Calculated properties

compound	space group	theory	bare Drude plasma energy [eV]	minimum unscreened plasma energy over polarizations [eV]	lowest volume plasmon energy Ep [eV]	negative of the ratio of the real to the imaginary part of the permittivity at 633 nm	solar absorptivity of the opaque material [%]	visible light transmittance of a 10 nm film [%]
SrPt₂SnSb	P4/nmm, No. 129	r2SCAN	4.88	4.23	13.17	0.42	41	36